Calculated properties

In-Ga-Zn oxide (amorphous, 4:1:1 metal atomic ratio), In atom (bonded to 6 O; 3.10 Å from the defect) at interstitial H (charge +1; as a hydroxyl; nearest metals In at 2.5 Å, In at 2.6 Å, In at 2.8 Å, Ga at 3.1 Å and In at 3.1 Å) by DFT-r2SCAN (remark: such values missed their lab check, which had only other elements; a learned potential made the glass) -> ¹¹⁵In quadrupolar coupling constant C_Q -141 MHz, electric field gradient asymmetry parameter 0.28
In-Ga-Zn oxide (amorphous, 2:1:2 metal atomic ratio), In atom (neighbours O at 2.06, 2.17, 2.22 and 2.34 Å; H at 1.93 and 1.94 Å; nearest metal In at 2.88 Å; 1.93 Å from the defect) at an O vacancy holding two H (charge 0; as two H on metals; the missing O was bonded to 2 In and 2 Zn; nearest metals In at 2.2 Å, In at 2.2 Å, Zn at 2.6 Å, Zn at 3.1 Å and In at 3.7 Å) by DFT-r2SCAN (remark: such values missed their lab check, which had only other elements; a learned potential made the glass; the sign means little, as η is near 1) -> ¹¹⁵In quadrupolar coupling constant C_Q -216 MHz, electric field gradient asymmetry parameter 0.99
low-density a-InGaZnO4 model with ρ = 4.75 g·cm⁻³, In atom (bonded to 5 O at 2.08 to 2.27 Å), defect-free, quenched sample 3 by HSE06 on r2SCAN geometries (remark: such values missed their lab check, which had only other elements; a learned potential made the glass) -> ¹¹⁵In quadrupolar coupling constant C_Q -51 MHz
In-Ga-Zn oxide (amorphous, 5:1:3 metal atomic ratio), In atom (bonded to 5 O; 3.85 Å from the defect) at an O vacancy holding one H (charge +1; as H on metal; the missing O was bonded to 3 In and 1 Zn; nearest metals In at 2.0 Å, In at 2.4 Å, In at 2.5 Å, Zn at 2.9 Å and In at 3.4 Å) by DFT-r2SCAN (remark: such values missed their lab check, which had only other elements; a learned potential made the glass; the structure isn't a minimum in HSE06) -> ¹¹⁵In quadrupolar coupling constant C_Q 254 MHz, electric field gradient asymmetry parameter 0.38
In-Ga-Zn oxide (amorphous, 3:1:1 metal atomic ratio), In atom (bonded to 5 O at 2.06 to 2.35 Å), defect-free, quenched sample 2 by HSE06 on r2SCAN geometries (remark: such values missed their lab check, which had only other elements; a learned potential made the glass) -> ¹¹⁵In quadrupolar coupling constant C_Q -280 MHz
In-Ga-Zn oxide (amorphous, 1:1:4 metal atomic ratio), In atom (bonded to 4 O; 3.52 Å from the defect) at an O vacancy (charge 0; the missing O was bonded to 1 In, 1 Ga and 1 Zn; nearest metals Ga at 1.4 Å, In at 1.8 Å, Zn at 2.5 Å, In at 3.5 Å and In at 3.5 Å) by DFT-r2SCAN (remark: such values missed their lab check, which had only other elements; a learned potential made the glass) -> ¹¹⁵In quadrupolar coupling constant C_Q 281 MHz, electric field gradient asymmetry parameter 0.21
In-Ga-Zn oxide (amorphous, 4:2:3 metal atomic ratio), In atom (bonded to 5 O; to 6 O without the defect; 2.20 Å from the defect) at an O vacancy (charge +2; the missing O was bonded to 1 In, 2 Ga and 1 Zn; nearest metals In at 2.2 Å, Ga at 2.2 Å, Ga at 2.4 Å, Zn at 3.1 Å and Ga at 3.2 Å) by HSE06 on r2SCAN geometries (remark: such values missed their lab check, which had only other elements; a learned potential made the glass; the structure isn't a minimum in HSE06) -> ¹¹⁵In quadrupolar coupling constant C_Q 248 MHz
amorphous In2O3, In atom (bonded to 5 O at 2.03 to 2.45 Å), defect-free, quenched sample 2 by LAK on r2SCAN geometries (remark: such values missed their lab check, which had only other elements; a learned potential made the glass) -> ¹¹⁵In quadrupolar coupling constant C_Q -192 MHz
In-Ga-Zn oxide (amorphous, 2:1:1 metal atomic ratio), In atom (bonded to 5 O; 3.75 Å from the defect) at an O vacancy (charge 0; the missing O was bonded to 1 Ga and 2 Zn; nearest metals Ga at 1.6 Å, Zn at 1.6 Å, Zn at 2.8 Å, Zn at 3.0 Å and Zn at 3.3 Å) by HSE06 on r2SCAN geometries (remark: such values missed their lab check, which had only other elements; a learned potential made the glass) -> ¹¹⁵In quadrupolar coupling constant C_Q 303 MHz
In-Ga-Zn oxide (amorphous, 10:1:1 metal atomic ratio), In atom (bonded to 6 O; to 5 O without the defect; 2.80 Å from the defect) at interstitial H (charge -1; as a hydroxyl; nearest metals Ga at 2.4 Å, In at 2.8 Å, In at 3.0 Å, In at 3.1 Å and In at 3.1 Å) by LAK on r2SCAN geometries (remark: such values missed their lab check, which had only other elements; a learned potential made the glass; metals trap two of the electrons, and in HSE06 such forms are almost never as stable as charge +1; includes a lasting rearrangement of the glass) -> ¹¹⁵In quadrupolar coupling constant C_Q 400 MHz
In-Ga-Zn oxide (amorphous, 2:3:1 metal atomic ratio), In atom (bonded to 5 O; 3.86 Å from the defect) at an O vacancy holding one H (charge +1; as H on metal; the missing O was bonded to 1 In and 2 Ga; nearest metals Ga at 2.0 Å, In at 2.0 Å, Ga at 2.4 Å, Ga at 3.5 Å and Zn at 3.5 Å) by DFT-r2SCAN (remark: such values missed their lab check, which had only other elements; a learned potential made the glass) -> ¹¹⁵In quadrupolar coupling constant C_Q 204 MHz, electric field gradient asymmetry parameter 0.32
In-Ga-Zn oxide (amorphous, 1:4:1 metal atomic ratio), In atom (bonded to 6 O; 3.81 Å from the defect) at an O vacancy (charge +2; the missing O was bonded to 1 In and 2 Ga; nearest metals Ga at 1.7 Å, Ga at 2.1 Å, In at 2.8 Å, Zn at 3.0 Å and Ga at 3.4 Å) by DFT-r2SCAN (remark: such values missed their lab check, which had only other elements; a learned potential made the glass) -> ¹¹⁵In quadrupolar coupling constant C_Q 249 MHz, electric field gradient asymmetry parameter 0.30
amorphous In-Zn oxide (In:Zn = 5:1), In atom (bonded to 6 O; to 5 O without the defect; 3.94 Å from the defect) at an O vacancy (charge +2; the missing O was bonded to 2 In and 1 Zn; nearest metals In at 1.9 Å, Zn at 2.0 Å, In at 2.2 Å, In at 3.0 Å and In at 3.2 Å) by HSE06 on r2SCAN geometries (remark: such values missed their lab check, which had only other elements; a learned potential made the glass; the structure isn't a minimum in HSE06) -> ¹¹⁵In quadrupolar coupling constant C_Q 204 MHz
amorphous In-Ga oxide (In:Ga = 3:1), In atom (bonded to 6 O; 2.47 Å from the defect) at interstitial H (charge -1; as a hydroxyl; nearest metals Ga at 2.5 Å, Ga at 2.5 Å, In at 2.5 Å, In at 2.6 Å and In at 2.7 Å) by HSE06 on r2SCAN geometries (remark: such values missed their lab check, which had only other elements; a learned potential made the glass; metals trap two of the electrons, and in HSE06 such forms are almost never as stable as charge +1; the sign means little, as η is near 1) -> ¹¹⁵In quadrupolar coupling constant C_Q -183 MHz
In-Ga-Zn oxide (amorphous, 1:3:6 metal atomic ratio), In atom (bonded to 5 O; to 6 O without the defect; 2.12 Å from the defect) at an O vacancy (charge +2; the missing O was bonded to 1 In and 2 Zn; nearest metals In at 2.1 Å, Zn at 2.3 Å, Zn at 3.0 Å, Ga at 3.3 Å and Zn at 3.4 Å) by LAK on r2SCAN geometries (remark: such values missed their lab check, which had only other elements; a learned potential made the glass) -> ¹¹⁵In quadrupolar coupling constant C_Q -350 MHz
In-Ga-Zn oxide (amorphous, 3:1:2 metal atomic ratio), In atom (bonded to 5 O at 2.02 to 2.23 Å), defect-free, quenched sample 3 by LAK on r2SCAN geometries (remark: such values missed their lab check, which had only other elements; a learned potential made the glass) -> ¹¹⁵In quadrupolar coupling constant C_Q -187 MHz